{"formula": "clean TiN(100) slab", "case": "I atom (bonded to Ti of the surface; one of 2 alike) of intact adsorbed SiH2I2, adsorbed at an areal density of 0.86/nm²", "xc": "PBEsol ΔSCF on r2SCAN+rVV10 geometries", "remark": "its lab check passed, but had no case like this; partly dissociated, with a bond stretched by over 18%", "I 3d5/2 binding energy (referenced to the Fermi level, calibrated to one measured line) [eV]": 619.38}
{"formula": "Mo(110)-(2×1) with 0.5 ML of O in threefold hollow sites", "case": "I atom (bonded to Hf, and to Mo of the surface) of intact adsorbed HfI4, adsorbed at an areal density of 0.89/nm²", "xc": "r2SCAN ΔSCF on r2SCAN+rVV10 geometries", "remark": "its lab check passed, but had no case like this", "I 3d5/2 binding energy (referenced to the Fermi level, calibrated to one measured line) [eV]": 619.64}
{"formula": "O-precovered Ru(0001) (0.25 ML, hcp sites, 2×2)", "case": "I atom (bonded to C, and to Ru of the surface) of intact adsorbed EtI, adsorbed at an areal density of 0.99/nm²", "xc": "RPBE ΔSCF on r2SCAN+rVV10 geometries", "remark": "its lab check passed, but had no case like this", "I 3d5/2 binding energy (referenced to the Fermi level, calibrated to one measured line) [eV]": 620.29}
{"formula": "gaseous diiodosilane (SiH2I2)", "case": "I atom (bonded to Si; one of 2 alike), gas phase, single molecule", "xc": "PBEsol ΔSCF on r2SCAN+rVV10 geometries", "I 3d5/2 CEBE (vs. vacuum, calibrated to one measured line) [eV]": 626.65, "I 3d5/2 binding energy minus that of I bonded to H in gaseous HI [eV]": -0.91}
{"formula": "gaseous silicon tetraiodide (SiI4)", "case": "I atom (bonded to Si; one of 4 alike), gas phase, single molecule", "xc": "HSE06 ΔSCF on r2SCAN+rVV10 geometries", "I 3d5/2 CEBE (vs. vacuum, calibrated to one measured line) [eV]": 626.53, "I 3d5/2 binding energy minus that of I bonded to H in gaseous HI [eV]": -1.03}
{"formula": "am-SiO2 with a surface concentration of 4.1 Si-CH3 moieties per nm²", "case": "I atom (in HfI3; bonded to Hf; one of 3 alike) of reacted HfI4 (split into HfI3 (on O) and I (on Si)), adsorbed at an areal density of 0.69/nm²", "xc": "HSE06 ΔSCF on r2SCAN+rVV10 geometries", "remark": "its lab check passed, but had no case like this; one small patch, and a learned potential made the glass; other products may be lower", "I 3d5/2 binding energy (referenced to the vacuum level of the adsorbate-free surface, calibrated to one measured line) [eV]": 625.10}
{"formula": "amorphous Si3N4 bearing 4.3 NH2 groups and 4.3 NH groups per square nanometer", "case": "I atom (bonded to Hf; one of 4 alike) of intact adsorbed HfI4, adsorbed at an areal density of 0.86/nm²", "xc": "r2SCAN ΔSCF on r2SCAN+rVV10 geometries", "remark": "its lab check passed, but had no case like this; one small patch, and a learned potential made the glass; the surface is metastable, as it has a lower form; at best metastable, as a reacted form is lower", "I 3d5/2 binding energy (referenced to the vacuum level of the adsorbate-free surface, calibrated to one measured line) [eV]": 622.96}
{"formula": "hydroxylated α-Al2O3(0001) termination with 15.3 μ-OH/nm²", "case": "I atom (bonded to Zr; accepting 2 H bonds from O; one of 4 alike) of intact adsorbed ZrI4, adsorbed at an areal density of 0.73/nm²", "xc": "r2SCAN ΔSCF on r2SCAN+rVV10 geometries", "remark": "its lab check passed, but had no case like this", "I 3d5/2 binding energy (referenced to the vacuum level of the adsorbate-free surface, calibrated to one measured line) [eV]": 622.86}